{"compound": "ordered Al0.875In0.125N", "space_group": "No. 156", "method": "DFT-PBE", "energy of mixing from InN and AlN in the P63mc structure [meV/atom]": 37.55}
{"compound": "Al5InN6", "space_group": "P31m", "method": "LAK", "remark": "doubtful: it includes the strain energy of another functional's geometry", "energy of mixing from InN and AlN in the P63mc structure [meV/atom]": 30.57}
{"compound": "AlIn2N3", "space_group": "Cmc21", "method": "LAK", "remark": "doubtful: it includes the strain energy of another functional's geometry", "energy of mixing from InN and AlN in the P63mc structure [meV/atom]": 23.18}